Computed values

Crystal, Space group, Case, Method, Result
tetragonal MoTi2Sb(110) surface, P4/mmm, film thickness 12.0 Å, optB88-vdW, density of states within about 0.2 eV of the Fermi level 0.872 states/eV per atom
orthorhombic PtY2(001) surface, Pnma, film thickness 13.1 Å, PBEsol, density of states within about 0.4 eV of the Fermi level 0.979 states/eV per atom